DFT results

With r2SCAN+D3(BJ)-ATM, we obtain for Sb₄S₅ (#4) (remark: doubtful) an electron effective mass of 1.13 m₀.

Calculations on GaFe₂MoN (#123) with GGA-PBEsol yield a calculated E_g of 0.00 eV.